When the reaction CH3C(CH2)C(CH3)CHO* + O* → CH3C(CH)C(CH3)CHO* + OH* on Ru(10-15) is calculated with RPBE//rev-vdW-DF2, the activation barrier from the separately adsorbed reactants is 2.00 eV.
When the elementary step *AlBr + *H → *Al + *HBr over Mo(321) is calculated with RPBE//rev-vdW-DF2 (remark: only an estimate, as no saddle converged), the activation barrier from the separately adsorbed reactants is 2.35 eV.